Simulation summary

formula	symmetry	system	theory	remark	mean electron effective mass [m_e]
UBi$_2$O$_6$	P$\bar{3}$m1	+3% isotropic strain within the (0001) plane	r²SCAN	doubtful	3.92
C$_4$H$_{10}$N$_4$O$_2$	P$\bar{1}$	-	rVV10	doubtful: the cell isn't fully relaxed	1.10
MgPbP$_2$	I$\bar{4}$2d	-	GLLB-SC	-	0.13
Pb$_4$H$_6$Cl$_{10}$Si$_4$	P$\bar{1}$	at 4.5 GPa	LDA	-	0.56
In$_3$Sc$_2$N$_5$	C2/m	[001] axis strained uniaxially by +2%	AK13	-	0.22
BaLiBi	P6$_3$/mmc	[0001], [1$\bar{1}$00] shear strain component = +1.8%	r²SCAN	doubtful	0.36
F	Fmmm	at 6 GPa	HSE06+D3	-	1.13
Na$_2$H$_{16}$SO$_{12}$	P$\bar{1}$	+0.75% isotropic strain within the (001) plane	rVV10	-	0.51
C$_4$H$_{12}$CuN$_2$O$_4$	P2$_1$/c	at 2 GPa	PBEsol+D3(BJ)	-	3.98
C$_8$H$_6$ClN	P$\bar{1}$	-	r2SCAN+D3(BJ)	doubtful	3.38
CsGeSbCl6	P312	-	r²SCAN	-	0.88
CdGaSbS	R3m	-	OFR2	doubtful: the gap is so narrow that the bands may be inverted	0.06
Tl$_2$NiCl$_5$	I4mm	-	LDA	-	1.40
LuAlH6	R-3m	at 6 GPa	r2SCAN+D4	doubtful	0.29
n-decane (C$_{10}$H$_{22}$)	-	at 2 GPa	BEEF-vdW	-	0.84
Sr$_2$ZrSnO$_6$	Fm$\bar{3}$m	-	HISS	-	0.38